PET-OMAD-S (machine-learned potential) gives RhMoZr6(1 0 0) (I4/mmm) (film thickness 4.6 Å) a surface energy per unit area of 1.44 J/m^2.
DFT-HSE06 predicts that Si substituting for Be in wurtzite BeO (P63mc) (1 in 24) (remark: doubtful: it includes the strain energy of another functional's geometry) has a substitutional energy of 7.52 eV.
DFT-r2SCAN gives the point defect Pt_Ni⁰ in NiPtZr2Ge4 (Pm) (pure-element reservoirs, 32-atom supercell) (remark: doubtful: it includes the strain energy of another functional's geometry) an energy of formation of -0.50 eV.
PBE0 predicts that AlGa2As3 (P2_1) has a calculated widest DOS gap near the Fermi level EF of 2.496 eV and a calculated HOMO-LUMO gap of 2.496 eV.
PET-OMAD-S+D3(BJ) (machine-learned potential) predicts that In5NP3As(0 1 0) (Cm) (film thickness 6.1 Å) has a surface energy per unit area of 0.96 J/m^2.
DFT-r2SCAN gives the point defect Ru_Ga (site 2 of 2) in Ga2In5P7 (R3m) (1 of 6 replaced) a cell parameter a of 4.085 angstrom, a cell length c of 70.00 angstrom, an avg. dopant–NN distance (4 neighbors) of 2.310 angstrom and a per-atom volume change ΔV/V0 of -0.409 %.
PET-OMat-S (machine-learned potential) gives the point defect Rh_Co⁰ in Al4CoRh2 (P4/mmm) (pure-element reservoirs, 28-atom supercell) an energy of formation of -1.00 eV.
DFT-r2SCAN gives the point defect Si_As (next to 2 As and 8 V) in V5As3 (C2/c) (1 of 12 replaced) (remark: doubtful: the average over energy may be far from the value at the Fermi level itself, and can even change the other way) a DOS near EF (about ±0.4 eV) of 0.707 states/eV per atom.
DFT-PBEsol predicts that TaCuLi2Te4 (P-42m) has a B0 of 12 GPa.
optB88-vdW gives LiO3(0 1 0) (Imm2) (film thickness 12.4 Å) a workfunction of 6.67 eV.
DFT-PBEsol gives Al5AgTi4(1 1 0) (P4/mmm) (film thickness 8.0 Å) a workfunction of 4.22 eV.
DFT-PBEsol gives Fe6Co (I4/mmm) a cell volume per atom of 10.9 Å³/atom.
DFT-PBEsol gives a slab model of the (10-11) surface of Co6V7 (thickness ~8 Å, Ni replacing the outermost Co atoms) (remark: doubtful: the cells may differ in a second way, such as a distortion that only some of them made, so their differences needn't come from the stated change) an average nearest-neighbor distance ⟨dNN⟩ of 2.342 angstrom, a vertical distance between the top and bottom atoms of 7.341 angstrom and a distance from a substituted site to the nearest host atom in the film of 2.375 angstrom.
DFT-r2SCAN gives Cd substituting for Ga in Zr2GaC (R-3m) (14.3% Cd) a cell parameter a of 3.334 angstrom, a cell length c of 21.28 angstrom, an avg. dopant–NN distance (12 neighbors) of 3.172 angstrom and a per-atom volume change ΔV/V0 of 1.240 %.
DFT-r2SCAN gives Cs3Na3As2 (R-3m) (remark: doubtful) a mh* (harmonic average over directions) of 1.751 m_e.
DFT-r2SCAN predicts that MoNbN2 (P-31m) has a cell volume per atom of 10.4 Å³/atom.